Computed values

Formula, Symmetry, System, Theory, Migration barrier for Co by vacancies along the easiest path [eV]
TaCo3B2, #166, "ion: Co, by: vacancy, directions: 1", "r²SCAN (on a learned potential's structures, which DFT didn't relax again where its forces were small, with any size correction from that potential's own relaxations)", 1.96